Calculated properties

Formula, Space group, System, Functional, DOS near E_F (about ±0.4 eV) [states/eV per atom]
cubic TiRuNiAl, F-43m, "Cu_Ni, 1 in 8", rev-vdW-DF2, 0.680
monoclinic ScNi5Ga7, C2, "neutral Sc_Ga (next to 5 Ga, 5 Ni and 2 Sc), 26-atom cell", OFR2, 0.509